DFT results

With r2SCAN+rVV10, we obtain for melt-quenched amorphous (Ga2O3)0.45(In2O3)0.217(ZnO)0.333 (remark: a learned potential made the glass) a specific mass of 5.71 g cm⁻³.

With r2SCAN+rVV10, we obtain for amorphous Al48Hf26Ba16Si10 oxide (remark: a learned potential made the glass) a gravimetric density of 5.324 g cm⁻³, an elastic modulus of 104.151 GPa, a mean number of nearest neighbours around a cation of 5.465, a bond length averaged over all bonds of 2.139 angstrom and an E_form of -3.358 eV per atom.

With r2SCAN+rVV10, we obtain for melt-quenched amorphous Si11As6Se83 (remark: a learned potential made the glass) a specific mass of 3.92 g cm⁻³.

Calculations on melt-quenched amorphous Hf0.67Sc0.28Al0.05O0.734N0.734 with r2SCAN+rVV10 (remark: a learned potential made the glass) yield a specific mass of 8.11 g cm⁻³.